Relaxed structures from a DFT study of the reaction O-H* + O-Ta(NtBu)(NEt2)2* → (O)2Ta(NtBu)(NEt2)* + HNEt2 (later ligand exchange; following O-H* + Ta(NtBu)(NEt2)3 → O-Ta(NtBu)(NEt2)2* + HNEt2; the grafted Ta is bonded to two O and one OH of the surface) on hydroxylated monoclinic HfO2(001), with 7.6 bridging OH per nm²

They can include metastable forms, forms that only their symmetry keeps from distorting, and reference structures, such as a clean host or a free molecule. Many lattices were held, and may come from another functional. Learned potentials proposed many of the starting structures, and made any amorphous part.

A slab (12 C, 44 H, 32 Hf, 3 N, 72 O and 1 Ta atoms), relaxed in r2SCAN+rVV10 with the first 36 atoms held:
164
Lattice="10.179 0 0 0 10.3684 0 0 0 30" pbc="T T F"
H 3.292 1.962 6
H 8.381 1.962 6.001
H 3.289 7.146 6
H 8.379 7.145 6
O 3.831 1.323 6.473
O 8.92 1.324 6.473
O 3.829 6.508 6.472
O 8.919 6.507 6.472
H 0.565 0.193 6.641
H 5.654 0.192 6.641
H 0.564 5.377 6.64
H 5.653 5.374 6.643
O 4.339 3.886 6.775
O 9.429 3.885 6.775
O 4.34 9.07 6.774
O 9.429 9.07 6.774
O 1.188 0.791 7.1
O 6.277 0.791 7.099
O 1.187 5.975 7.099
O 6.276 5.973 7.1
Hf 2.993 4.966 7.691
Hf 8.083 4.966 7.691
Hf 2.994 10.15 7.691
Hf 8.083 10.15 7.691
Hf 5.069 2.406 7.925
Hf 10.158 2.406 7.924
Hf 5.069 7.59 7.924
Hf 10.158 7.59 7.924
O 1.733 3.438 8.218
O 6.823 3.437 8.218
O 1.733 8.621 8.218
O 6.823 8.621 8.218
O 3.591 1.225 9.029
O 8.681 1.225 9.029
O 3.592 6.409 9.028
O 8.681 6.409 9.028
O 4.034 3.886 9.308
O 9.123 3.891 9.304
O 4.037 9.071 9.303
O 9.119 9.07 9.307
O 5.907 1.636 9.819
O 0.806 1.656 9.838
O 0.805 6.841 9.84
O 5.908 6.816 9.821
Hf 2.462 2.776 10.201
Hf 7.554 2.769 10.191
Hf 2.468 7.955 10.194
Hf 7.549 7.955 10.198
Hf 9.787 0.212 10.649
Hf 4.697 0.22 10.65
Hf 4.691 5.402 10.652
Hf 9.791 5.399 10.656
O 1.31 4.283 10.927
O 1.307 9.454 10.922
O 6.369 4.238 10.96
O 6.378 9.434 10.951
O 3.13 1.326 11.594
O 8.217 1.324 11.587
O 3.125 6.508 11.59
O 8.212 6.512 11.607
O 8.704 3.833 11.844
O 3.621 3.841 11.875
O 3.626 9.017 11.858
O 8.705 9.021 11.868
O 0.346 0.87 12.53
O 5.463 0.93 12.513
O 5.462 6.112 12.507
O 0.332 6.056 12.559
Hf 2.057 4.951 12.823
Hf 7.146 4.962 12.794
Hf 2.055 10.127 12.797
Hf 7.142 10.138 12.815
Hf 9.366 2.388 13.246
Hf 4.284 2.4 13.275
Hf 4.274 7.574 13.268
Hf 9.366 7.592 13.278
O 0.89 3.451 13.561
O 0.873 8.656 13.582
O 5.904 3.593 13.688
O 5.935 8.706 13.654
O 2.703 1.278 14.15
O 7.794 1.283 14.15
O 2.722 6.462 14.151
O 7.773 6.471 14.205
O 3.176 3.941 14.447
O 8.278 3.949 14.364
O 3.166 9.13 14.404
O 8.248 9.137 14.429
O 4.987 1.744 15.234
O 10.064 1.774 15.256
O 5.009 6.917 15.268
O 10.046 6.994 15.282
Hf 1.665 2.748 15.504
Hf 1.682 7.918 15.503
Hf 6.742 7.957 15.531
Hf 6.714 2.87 15.556
Hf 8.851 5.352 15.733
Hf 3.736 0.21 15.756
Hf 8.799 0.249 15.773
Hf 3.827 5.311 15.838
O 0.526 4.475 16.142
O 0.46 9.591 16.276
O 5.561 9.587 16.332
H 1.16 5.149 16.505
O 5.502 4.322 16.574
O 2.382 1.27 16.697
O 7.398 1.295 16.69
O 2.378 6.412 16.661
H 1.087 10.212 16.705
H 6.191 10.261 16.688
O 7.425 6.43 16.796
O 8.006 3.892 16.87
O 2.899 9.007 16.934
O 2.82 3.804 17.007
O 8.002 9.021 16.978
H 3.451 8.381 17.411
H 8.616 8.401 17.387
H 3.348 3.135 17.453
H 5.128 2.122 17.927
H 7.307 2.405 18.282
Ta 6.955 5.008 18.257
H 0.062 7.057 18.269
H 3.815 5.444 18.459
H 0.622 4.565 18.556
H 2.621 7.372 18.942
C 5.485 2.017 18.958
N 6.748 2.805 19.05
H 4.274 8.041 19.029
H 5.731 0.954 19.096
H 9.244 1.629 19.271
N 8.364 5.383 19.294
C 9.992 7.148 19.333
C 4.136 5.913 19.393
H 9.16 7.851 19.448
N 5.589 5.849 19.507
C 3.569 7.328 19.475
H 7.986 0.425 19.584
C 0.508 4.741 19.626
H 4.083 3.467 19.729
H 3.521 1.792 19.775
H 0.687 7.561 19.844
C 4.392 2.439 19.915
C 9.596 5.781 19.912
C 8.49 1.303 19.997
H 1.472 5.077 20.022
H 0.256 3.788 20.103
H 3.663 5.311 20.183
C 7.515 2.434 20.282
H 3.396 7.655 20.503
H 8.049 3.32 20.624
H 7.032 6.695 20.747
C 5.991 6.398 20.814
H 9.012 1.004 20.91
H 4.7 2.363 20.961
H 5.413 7.305 21.027
H 6.804 2.152 21.063
C 9.444 5.912 21.437
H 8.779 6.734 21.71
H 6.43 4.528 21.808
H 9.044 4.99 21.867
H 0.243 6.105 21.89
C 5.812 5.415 21.966
H 4.772 5.091 22.075
H 6.114 5.878 22.911

A slab (8 C, 33 H, 32 Hf, 2 N, 72 O and 1 Ta atoms), relaxed in r2SCAN+rVV10 with the first 36 atoms held:
148
Lattice="10.179 0 0 0 10.3684 0 0 0 30" pbc="T T F"
H 3.292 1.962 6
H 8.381 1.962 6.001
H 3.289 7.146 6
H 8.379 7.145 6
O 3.831 1.323 6.473
O 8.92 1.324 6.473
O 3.829 6.508 6.472
O 8.919 6.507 6.472
H 0.565 0.193 6.641
H 5.654 0.192 6.641
H 0.564 5.377 6.64
H 5.653 5.374 6.643
O 4.339 3.886 6.775
O 9.429 3.885 6.775
O 4.34 9.07 6.774
O 9.429 9.07 6.774
O 1.188 0.791 7.1
O 6.277 0.791 7.099
O 1.187 5.975 7.099
O 6.276 5.973 7.1
Hf 2.993 4.966 7.691
Hf 8.083 4.966 7.691
Hf 2.994 10.15 7.691
Hf 8.083 10.15 7.691
Hf 5.069 2.406 7.925
Hf 10.158 2.406 7.924
Hf 5.069 7.59 7.924
Hf 10.158 7.59 7.924
O 1.733 3.438 8.218
O 6.823 3.437 8.218
O 1.733 8.621 8.218
O 6.823 8.621 8.218
O 3.591 1.225 9.029
O 8.681 1.225 9.029
O 3.592 6.409 9.028
O 8.681 6.409 9.028
O 4.028 3.883 9.33
O 9.128 3.888 9.313
O 4.033 9.07 9.303
O 9.123 9.069 9.303
O 5.907 1.646 9.815
O 0.814 1.65 9.828
O 0.812 6.833 9.828
O 5.903 6.826 9.826
Hf 2.45 2.784 10.216
Hf 7.548 2.778 10.189
Hf 2.464 7.957 10.191
Hf 7.554 7.951 10.192
Hf 4.691 0.229 10.643
Hf 9.79 0.213 10.641
Hf 4.698 5.405 10.656
Hf 9.808 5.399 10.661
O 6.39 4.268 10.936
O 1.293 9.438 10.94
O 6.378 9.441 10.925
O 1.329 4.288 10.954
O 3.126 1.346 11.606
O 8.225 1.338 11.58
O 3.138 6.521 11.591
O 8.231 6.515 11.6
O 8.706 3.851 11.877
O 3.612 9.042 11.859
O 8.705 9.027 11.858
O 3.627 3.869 11.956
O 0.363 0.898 12.503
O 5.452 0.92 12.487
O 0.375 6.084 12.538
O 5.47 6.102 12.511
Hf 7.136 4.942 12.815
Hf 2.048 10.122 12.819
Hf 7.131 10.125 12.793
Hf 2.089 4.981 12.886
Hf 9.355 2.376 13.223
Hf 4.275 7.595 13.236
Hf 4.281 2.378 13.29
Hf 9.365 7.575 13.251
O 0.876 3.489 13.553
O 5.977 3.466 13.577
O 0.842 8.692 13.628
O 5.95 8.711 13.619
O 7.812 1.235 14.132
O 2.724 6.53 14.143
O 2.689 1.267 14.174
O 7.806 6.433 14.176
O 8.257 9.095 14.42
O 3.171 9.152 14.442
O 8.289 3.902 14.485
O 3.164 3.957 14.682
O 5.06 1.607 15.155
O 10.106 1.698 15.157
O 10.061 6.92 15.238
O 5.027 6.97 15.157
Hf 1.607 2.747 15.434
Hf 6.726 2.737 15.499
Hf 1.687 7.879 15.506
Hf 6.781 7.949 15.509
Hf 3.717 0.237 15.826
Hf 8.842 0.207 15.751
Hf 8.871 5.377 15.78
Hf 3.997 5.532 16.027
O 5.591 4.207 16.22
O 0.549 4.37 16.328
O 0.458 9.537 16.324
O 5.533 9.51 16.326
H 1.196 5.141 16.547
O 2.211 6.304 16.635
O 7.639 1.395 16.711
O 2.507 1.537 16.723
O 7.453 6.418 16.716
H 6.097 10.004 16.945
O 2.872 8.988 16.984
O 7.974 9.041 16.963
H 1.024 9.962 16.987
O 7.985 3.96 17.164
H 8.553 8.447 17.453
H 8.393 3.197 17.596
H 3.389 8.411 17.562
H 4.745 1.483 17.834
O 4.714 5.987 17.82
Ta 6.292 4.926 18.185
H 9.519 6.895 18.358
H 6.156 0.859 18.721
C 5.116 1.181 18.823
H 3.097 3.013 18.939
H 7.209 7.782 18.881
N 5.731 3.503 19.11
H 4.503 0.358 19.205
C 9.274 7.318 19.342
H 9.626 8.356 19.372
C 7.775 7.218 19.627
C 5.027 2.42 19.73
N 7.286 5.845 19.673
C 3.556 2.818 19.912
H 9.86 6.754 20.073
H 2.989 2.02 20.403
H 3.487 3.726 20.516
H 7.57 7.713 20.588
H 7.543 4.168 20.895
H 6.705 1.819 20.969
C 7.501 5.253 20.998
C 5.649 2.076 21.089
H 8.478 5.573 21.392
H 5.134 1.224 21.544
H 5.437 5.289 21.61
H 5.574 2.926 21.769
C 6.405 5.626 21.988
H 6.349 6.707 22.141
H 6.584 5.16 22.963

A slab (8 C, 33 H, 32 Hf, 2 N, 72 O and 1 Ta atoms), relaxed in r2SCAN+rVV10 with the first 36 atoms held:
148
Lattice="10.179 0 0 0 10.3684 0 0 0 30" pbc="T T F"
H 3.292 1.962 6
H 8.381 1.962 6.001
H 3.289 7.146 6
H 8.379 7.145 6
O 3.831 1.323 6.473
O 8.92 1.324 6.473
O 3.829 6.508 6.472
O 8.919 6.507 6.472
H 0.565 0.193 6.641
H 5.654 0.192 6.641
H 0.564 5.377 6.64
H 5.653 5.374 6.643
O 4.339 3.886 6.775
O 9.429 3.885 6.775
O 4.34 9.07 6.774
O 9.429 9.07 6.774
O 1.188 0.791 7.1
O 6.277 0.791 7.099
O 1.187 5.975 7.099
O 6.276 5.973 7.1
Hf 2.993 4.966 7.691
Hf 8.083 4.966 7.691
Hf 2.994 10.15 7.691
Hf 8.083 10.15 7.691
Hf 5.069 2.406 7.925
Hf 10.158 2.406 7.924
Hf 5.069 7.59 7.924
Hf 10.158 7.59 7.924
O 1.733 3.438 8.218
O 6.823 3.437 8.218
O 1.733 8.621 8.218
O 6.823 8.621 8.218
O 3.591 1.225 9.029
O 8.681 1.225 9.029
O 3.592 6.409 9.028
O 8.681 6.409 9.028
O 4.028 3.883 9.33
O 9.128 3.888 9.313
O 4.033 9.07 9.304
O 9.123 9.069 9.303
O 5.907 1.645 9.816
O 0.814 1.651 9.828
O 0.811 6.834 9.829
O 5.903 6.825 9.826
Hf 2.45 2.784 10.216
Hf 7.549 2.777 10.189
Hf 2.464 7.957 10.191
Hf 7.554 7.951 10.192
Hf 4.691 0.228 10.643
Hf 9.79 0.213 10.641
Hf 4.698 5.405 10.656
Hf 9.807 5.399 10.661
O 6.39 4.268 10.936
O 1.295 9.439 10.938
O 6.377 9.439 10.926
O 1.329 4.29 10.952
O 3.126 1.345 11.605
O 8.224 1.336 11.579
O 3.138 6.519 11.59
O 8.23 6.515 11.601
O 8.706 3.85 11.876
O 3.613 9.039 11.861
O 8.704 9.026 11.857
O 3.627 3.868 11.957
O 0.363 0.897 12.503
O 5.451 0.918 12.489
O 0.372 6.082 12.539
O 5.468 6.101 12.515
Hf 7.136 4.942 12.814
Hf 2.049 10.122 12.818
Hf 7.129 10.122 12.793
Hf 2.089 4.983 12.886
Hf 9.355 2.375 13.22
Hf 4.272 7.591 13.241
Hf 4.281 2.378 13.289
Hf 9.366 7.577 13.251
O 0.878 3.486 13.548
O 5.978 3.465 13.576
O 0.842 8.694 13.626
O 5.947 8.707 13.625
O 7.812 1.233 14.129
O 2.714 6.535 14.137
O 2.69 1.268 14.172
O 7.804 6.434 14.179
O 8.255 9.094 14.417
O 3.171 9.154 14.445
O 8.29 3.903 14.482
O 3.167 3.957 14.686
O 5.061 1.608 15.157
O 10.1 1.703 15.157
O 10.06 6.925 15.24
O 5.021 6.964 15.172
Hf 1.605 2.749 15.43
Hf 6.729 2.736 15.496
Hf 1.689 7.881 15.506
Hf 6.78 7.943 15.508
Hf 8.84 0.206 15.746
Hf 3.716 0.24 15.827
Hf 8.875 5.377 15.776
Hf 4.002 5.519 16.049
O 5.609 4.202 16.227
O 0.556 4.377 16.318
O 0.455 9.54 16.32
O 5.533 9.504 16.332
H 1.203 5.149 16.536
O 2.212 6.308 16.634
O 7.627 1.388 16.71
O 2.493 1.53 16.715
O 7.447 6.408 16.724
H 6.108 9.984 16.95
O 2.869 8.995 16.985
O 7.973 9.037 16.954
H 1.025 9.971 16.977
O 8.02 3.968 17.167
H 8.55 8.454 17.459
H 8.423 3.206 17.604
H 3.376 8.423 17.576
H 5.224 1.259 17.929
O 4.689 5.919 17.854
Ta 6.326 4.919 18.194
H 9.494 6.957 18.412
H 3.761 1.849 18.742
H 7.142 7.813 18.827
C 4.723 1.363 18.903
H 7.433 1.214 19.142
N 5.909 3.454 19.13
H 4.559 0.367 19.33
C 9.202 7.415 19.367
H 9.526 8.463 19.369
C 7.698 7.288 19.607
N 7.246 5.904 19.687
C 5.627 2.219 19.801
C 6.929 1.453 20.083
H 9.775 6.898 20.141
H 7.452 7.81 20.543
H 6.722 0.519 20.616
H 7.601 2.056 20.701
H 3.991 3.083 20.933
H 7.458 4.296 21.002
C 7.413 5.385 21.048
C 4.893 2.494 21.12
H 8.375 5.726 21.461
H 4.608 1.556 21.606
H 5.326 5.454 21.584
H 5.534 3.055 21.804
C 6.282 5.808 21.978
H 6.225 6.895 22.08
H 6.424 5.388 22.979

A slab (8 C, 33 H, 32 Hf, 2 N, 72 O and 1 Ta atoms), relaxed in r2SCAN+rVV10 with the first 36 atoms held:
148
Lattice="10.179 0 0 0 10.3684 0 0 0 30" pbc="T T F"
H 3.292 1.962 6
H 8.381 1.962 6.001
H 3.289 7.146 6
H 8.379 7.145 6
O 3.831 1.323 6.473
O 8.92 1.324 6.473
O 3.829 6.508 6.472
O 8.919 6.507 6.472
H 0.565 0.193 6.641
H 5.654 0.192 6.641
H 0.564 5.377 6.64
H 5.653 5.374 6.643
O 4.339 3.886 6.775
O 9.429 3.885 6.775
O 4.34 9.07 6.774
O 9.429 9.07 6.774
O 1.188 0.791 7.1
O 6.277 0.791 7.099
O 1.187 5.975 7.099
O 6.276 5.973 7.1
Hf 2.993 4.966 7.691
Hf 8.083 4.966 7.691
Hf 2.994 10.15 7.691
Hf 8.083 10.15 7.691
Hf 5.069 2.406 7.925
Hf 10.158 2.406 7.924
Hf 5.069 7.59 7.924
Hf 10.158 7.59 7.924
O 1.733 3.438 8.218
O 6.823 3.437 8.218
O 1.733 8.621 8.218
O 6.823 8.621 8.218
O 3.591 1.225 9.029
O 8.681 1.225 9.029
O 3.592 6.409 9.028
O 8.681 6.409 9.028
O 4.027 3.883 9.33
O 9.128 3.888 9.313
O 4.033 9.07 9.303
O 9.123 9.069 9.303
O 5.907 1.645 9.815
O 0.814 1.65 9.828
O 0.812 6.833 9.828
O 5.903 6.825 9.826
Hf 2.45 2.783 10.216
Hf 7.549 2.778 10.189
Hf 2.464 7.957 10.191
Hf 7.554 7.951 10.192
Hf 4.691 0.229 10.643
Hf 9.79 0.213 10.641
Hf 4.698 5.405 10.656
Hf 9.808 5.399 10.661
O 6.39 4.267 10.936
O 1.293 9.437 10.94
O 6.378 9.441 10.925
O 1.329 4.287 10.955
O 3.126 1.346 11.606
O 8.225 1.337 11.58
O 3.137 6.52 11.591
O 8.231 6.515 11.6
O 8.706 3.85 11.877
O 3.612 9.042 11.859
O 8.705 9.026 11.858
O 3.627 3.868 11.957
O 0.363 0.898 12.503
O 5.452 0.921 12.487
O 0.376 6.084 12.538
O 5.47 6.102 12.511
Hf 7.136 4.942 12.814
Hf 2.048 10.123 12.819
Hf 7.131 10.126 12.793
Hf 2.088 4.981 12.887
Hf 9.355 2.376 13.224
Hf 4.276 7.595 13.236
Hf 4.282 2.378 13.29
Hf 9.365 7.575 13.251
O 0.876 3.489 13.555
O 5.976 3.466 13.579
O 0.842 8.693 13.628
O 5.949 8.711 13.619
O 7.811 1.235 14.133
O 2.725 6.529 14.143
O 2.688 1.268 14.174
O 7.807 6.434 14.174
O 8.258 9.095 14.42
O 3.171 9.152 14.442
O 8.288 3.902 14.483
O 3.163 3.958 14.683
O 5.06 1.607 15.157
O 10.106 1.698 15.158
O 10.063 6.918 15.237
O 5.028 6.969 15.157
Hf 1.607 2.746 15.436
Hf 6.727 2.737 15.501
Hf 1.687 7.88 15.506
Hf 6.782 7.95 15.508
Hf 3.717 0.236 15.827
Hf 8.842 0.206 15.754
Hf 8.87 5.378 15.778
Hf 3.996 5.533 16.026
O 5.586 4.205 16.222
O 0.548 4.369 16.331
O 0.457 9.536 16.325
O 5.531 9.509 16.327
H 1.195 5.139 16.549
O 2.211 6.305 16.636
O 7.638 1.395 16.713
O 2.509 1.536 16.724
O 7.458 6.423 16.713
H 6.095 10 16.949
O 2.871 8.989 16.985
O 7.969 9.042 16.964
H 1.022 9.956 16.993
O 7.978 3.958 17.156
H 8.538 8.45 17.467
H 8.397 3.203 17.591
H 3.387 8.412 17.563
H 4.801 1.448 17.843
O 4.717 5.99 17.822
Ta 6.285 4.922 18.185
H 9.551 7.015 18.498
H 6.179 0.856 18.794
H 3.104 2.996 18.833
C 5.134 1.172 18.854
H 7.131 7.735 18.863
N 5.727 3.499 19.114
H 4.514 0.351 19.228
C 9.199 7.459 19.44
H 9.439 8.529 19.439
C 7.702 7.22 19.64
C 4.997 2.429 19.727
N 7.316 5.819 19.66
C 3.519 2.829 19.83
H 8.499 3.301 19.977
H 9.736 4.569 20.102
H 9.788 6.997 20.237
H 2.93 2.043 20.316
H 3.426 3.752 20.407
C 8.881 4.11 20.608
H 7.401 7.689 20.591
C 7.774 5.127 20.87
H 6.618 1.901 21.074
C 5.549 2.124 21.125
H 6.926 4.612 21.329
H 9.233 3.664 21.544
H 5.032 1.266 21.566
H 8.131 5.871 21.596
H 5.406 2.984 21.783

A slab (8 C, 33 H, 32 Hf, 2 N, 72 O and 1 Ta atoms), relaxed in r2SCAN+rVV10 with the first 36 atoms held:
148
Lattice="10.179 0 0 0 10.3684 0 0 0 30" pbc="T T F"
H 3.292 1.962 6
H 8.381 1.962 6.001
H 3.289 7.146 6
H 8.379 7.145 6
O 3.831 1.323 6.473
O 8.92 1.324 6.473
O 3.829 6.508 6.472
O 8.919 6.507 6.472
H 0.565 0.193 6.641
H 5.654 0.192 6.641
H 0.564 5.377 6.64
H 5.653 5.374 6.643
O 4.339 3.886 6.775
O 9.429 3.885 6.775
O 4.34 9.07 6.774
O 9.429 9.07 6.774
O 1.188 0.791 7.1
O 6.277 0.791 7.099
O 1.187 5.975 7.099
O 6.276 5.973 7.1
Hf 2.993 4.966 7.691
Hf 8.083 4.966 7.691
Hf 2.994 10.15 7.691
Hf 8.083 10.15 7.691
Hf 5.069 2.406 7.925
Hf 10.158 2.406 7.924
Hf 5.069 7.59 7.924
Hf 10.158 7.59 7.924
O 1.733 3.438 8.218
O 6.823 3.437 8.218
O 1.733 8.621 8.218
O 6.823 8.621 8.218
O 3.591 1.225 9.029
O 8.681 1.225 9.029
O 3.592 6.409 9.028
O 8.681 6.409 9.028
O 4.031 3.887 9.314
O 9.128 3.892 9.3
O 4.036 9.07 9.303
O 9.12 9.069 9.302
O 5.908 1.636 9.818
O 0.805 1.66 9.837
O 0.807 6.84 9.845
O 5.905 6.819 9.825
Hf 2.457 2.782 10.206
Hf 7.556 2.771 10.186
Hf 2.471 7.953 10.196
Hf 7.55 7.952 10.192
Hf 4.692 0.223 10.646
Hf 9.789 0.21 10.641
Hf 4.689 5.403 10.657
Hf 9.802 5.393 10.662
O 6.371 4.248 10.944
O 1.318 4.286 10.945
O 6.37 9.43 10.945
O 1.313 9.456 10.913
O 3.124 1.329 11.591
O 8.216 1.318 11.58
O 3.12 6.508 11.615
O 8.217 6.511 11.608
O 8.705 3.826 11.827
O 3.623 3.854 11.891
O 3.627 9.004 11.863
O 8.695 9.022 11.851
O 0.351 0.865 12.516
O 5.451 0.928 12.501
O 5.46 6.107 12.514
O 0.334 6.048 12.577
Hf 7.14 4.948 12.787
Hf 2.06 10.127 12.788
Hf 7.13 10.144 12.792
Hf 2.078 4.955 12.866
Hf 9.384 2.387 13.228
Hf 4.276 2.413 13.282
Hf 4.259 7.554 13.283
Hf 9.347 7.586 13.257
O 0.91 3.442 13.554
O 5.938 3.548 13.645
O 0.852 8.668 13.566
O 5.916 8.701 13.657
O 2.694 1.276 14.146
O 7.801 1.284 14.13
O 2.719 6.484 14.209
O 7.74 6.458 14.211
O 8.314 3.936 14.337
O 3.16 9.122 14.399
O 8.234 9.145 14.398
O 3.186 3.968 14.51
O 5.006 1.692 15.173
O 10.071 1.766 15.234
O 9.986 7.025 15.246
O 5.042 6.865 15.334
Hf 1.674 2.753 15.501
Hf 6.743 2.764 15.504
Hf 1.624 7.936 15.483
Hf 6.736 8 15.496
Hf 3.743 0.204 15.73
Hf 8.869 5.341 15.69
Hf 8.811 0.243 15.757
O 0.479 4.458 16.127
Hf 3.722 5.407 16.057
O 0.446 9.606 16.304
O 5.591 9.624 16.291
O 5.398 4.071 16.501
H 1.097 5.178 16.488
H 1.097 10.268 16.633
O 2.399 1.256 16.691
O 7.413 1.265 16.676
O 2.104 6.396 16.677
H 6.217 10.299 16.661
O 7.871 3.969 16.814
O 2.927 8.951 16.841
O 7.535 6.517 16.875
O 8.006 9.02 16.942
O 2.731 3.785 17.053
H 8.613 8.39 17.342
H 3.285 3.105 17.45
H 4.865 7.92 17.723
Ta 6.525 5.096 17.807
H 2.801 8.857 17.787
N 4.574 5.904 18.231
C 4.673 7.329 18.619
H 1.872 5.301 18.836
H 3.689 7.651 18.987
H 9.031 2.828 19.139
H 4.071 4.057 19.111
H 6.739 7.458 19.343
N 7.051 4.56 19.426
C 3.976 5.119 19.356
C 2.523 5.426 19.699
C 5.719 7.674 19.679
H 6.76 1.92 19.753
H 5.674 8.748 19.885
H 9.661 4.272 19.951
C 9.045 3.377 20.085
H 2.397 6.439 20.09
H 4.601 5.259 20.246
C 7.616 3.77 20.483
H 2.202 4.737 20.485
H 5.562 7.138 20.616
C 6.771 2.504 20.679
H 9.505 2.748 20.854
H 5.742 2.773 20.935
H 7.176 1.881 21.482
H 8.219 5.508 21.631
C 7.636 4.594 21.774
H 6.619 4.878 22.061
H 8.08 4.022 22.594

A slab (8 C, 33 H, 32 Hf, 2 N, 72 O and 1 Ta atoms), relaxed in r2SCAN+rVV10 with the first 36 atoms held:
148
Lattice="10.179 0 0 0 10.3684 0 0 0 30" pbc="T T F"
H 3.292 1.962 6
H 8.381 1.962 6.001
H 3.289 7.146 6
H 8.379 7.145 6
O 3.831 1.323 6.473
O 8.92 1.324 6.473
O 3.829 6.508 6.472
O 8.919 6.507 6.472
H 0.565 0.193 6.641
H 5.654 0.192 6.641
H 0.564 5.377 6.64
H 5.653 5.374 6.643
O 4.339 3.886 6.775
O 9.429 3.885 6.775
O 4.34 9.07 6.774
O 9.429 9.07 6.774
O 1.188 0.791 7.1
O 6.277 0.791 7.099
O 1.187 5.975 7.099
O 6.276 5.973 7.1
Hf 2.993 4.966 7.691
Hf 8.083 4.966 7.691
Hf 2.994 10.15 7.691
Hf 8.083 10.15 7.691
Hf 5.069 2.406 7.925
Hf 10.158 2.406 7.924
Hf 5.069 7.59 7.924
Hf 10.158 7.59 7.924
O 1.733 3.438 8.218
O 6.823 3.437 8.218
O 1.733 8.621 8.218
O 6.823 8.621 8.218
O 3.591 1.225 9.029
O 8.681 1.225 9.029
O 3.592 6.409 9.028
O 8.681 6.409 9.028
O 4.032 3.886 9.311
O 9.126 3.891 9.3
O 4.036 9.072 9.304
O 9.121 9.069 9.305
O 5.905 1.64 9.824
O 0.807 1.654 9.835
O 0.808 6.837 9.839
O 5.905 6.822 9.827
Hf 2.46 2.776 10.202
Hf 7.557 2.77 10.189
Hf 2.468 7.954 10.195
Hf 7.55 7.955 10.196
Hf 4.695 0.222 10.649
Hf 9.789 0.21 10.646
Hf 4.691 5.402 10.654
Hf 9.792 5.398 10.657
O 6.374 4.247 10.946
O 1.309 4.277 10.938
O 6.379 9.44 10.943
O 1.31 9.451 10.922
O 3.128 1.328 11.593
O 8.219 1.32 11.584
O 3.122 6.51 11.603
O 8.214 6.512 11.608
O 8.707 3.829 11.834
O 3.62 3.847 11.883
O 3.629 9.013 11.861
O 8.703 9.022 11.862
O 0.357 0.875 12.519
O 5.451 0.919 12.521
O 5.455 6.097 12.513
O 0.337 6.061 12.558
Hf 2.059 4.951 12.833
Hf 7.144 4.952 12.791
Hf 2.062 10.13 12.794
Hf 7.138 10.137 12.804
Hf 9.381 2.388 13.237
Hf 4.288 2.412 13.283
Hf 4.275 7.568 13.27
Hf 9.355 7.586 13.274
O 0.893 3.462 13.578
O 0.856 8.676 13.583
O 5.947 8.675 13.627
O 5.936 3.557 13.655
O 7.803 1.286 14.14
O 2.703 1.284 14.153
O 2.714 6.474 14.184
O 7.756 6.455 14.211
O 8.305 3.931 14.349
O 3.167 9.131 14.404
O 8.241 9.137 14.415
O 3.169 3.969 14.474
O 4.987 1.76 15.222
O 10.078 1.76 15.247
O 5.015 6.899 15.281
O 10.02 7.003 15.257
Hf 1.672 2.756 15.528
Hf 6.768 2.791 15.525
Hf 1.642 7.945 15.499
Hf 6.74 7.969 15.521
Hf 3.748 0.222 15.738
Hf 8.861 5.331 15.72
Hf 8.817 0.23 15.765
Hf 3.706 5.403 15.884
O 0.49 4.443 16.197
O 5.615 9.647 16.207
O 0.458 9.599 16.321
O 5.395 4.25 16.446
H 1.106 5.128 16.588
H 6.232 10.317 16.601
O 2.393 1.27 16.702
O 7.414 1.264 16.663
O 2.202 6.415 16.678
H 1.105 10.259 16.663
O 7.9 3.957 16.848
O 7.516 6.459 16.842
O 2.958 8.967 16.858
O 2.801 3.836 17.038
O 8.004 9.01 16.956
H 8.583 8.384 17.399
H 3.376 3.197 17.472
H 2.9 8.823 17.807
Ta 6.427 5.069 17.894
H 4.895 8.717 18.178
H 8.434 2.84 18.554
H 2.756 7.077 18.728
N 5.292 6.185 18.778
H 6.718 1.03 19.055
C 5.14 8.561 19.226
H 6.224 8.681 19.322
N 6.755 3.758 19.388
C 7.88 2.808 19.49
H 8.34 0.715 19.659
C 3.194 7.018 19.726
C 4.719 7.16 19.681
C 7.469 1.366 19.773
H 4.657 9.335 19.835
H 2.922 6.034 20.121
H 8.564 3.146 20.283
H 5.064 4.364 20.433
H 2.755 7.78 20.379
H 5.42 2.657 20.582
C 5.88 3.655 20.565
H 7.082 1.222 20.785
C 5.268 6.968 21.104
H 6.361 6.953 21.091
H 4.911 6.046 21.562
H 4.945 7.804 21.733
C 6.58 3.898 21.898
H 7.129 4.842 21.882
H 7.282 3.1 22.147
H 5.841 3.948 22.703
